{"compound": "Ta5WSn2", "space_group": "#115", "method": "r²SCAN-L", "formation energy from the elements [eV atom⁻¹]": 0.01}
{"compound": "TiPt2Al", "space_group": "#123", "method": "MS-B86bl", "remark": "doubtful: it includes the strain energy of another functional's geometry", "formation energy from the elements [eV atom⁻¹]": -1.05}
{"compound": "RbWCl6", "space_group": "R-3m", "method": "GGA-PBEsol", "formation energy from the elements [eV atom⁻¹]": -1.21}
{"compound": "ZnInSiN3", "space_group": "#9", "method": "LDA", "formation energy from the elements [eV atom⁻¹]": -0.95}
{"compound": "K2LiBP2", "space_group": "#12", "method": "GGA-PBEsol", "formation energy from the elements [eV atom⁻¹]": -0.41}
{"compound": "Ti2Bi", "space_group": "#139", "method": "GGA-PBEsol", "formation energy from the elements [eV atom⁻¹]": -0.20}
{"compound": "WMo3P6SbAs", "space_group": "#8", "method": "PET-OMAD-S (machine-learned potential)", "formation energy from the elements [eV atom⁻¹]": -0.44}
{"compound": "Ca2MgIn6", "space_group": "P-3m1", "method": "rev-vdW-DF2", "remark": "doubtful: it includes the strain energy of another functional's geometry", "formation energy from the elements [eV atom⁻¹]": -0.28}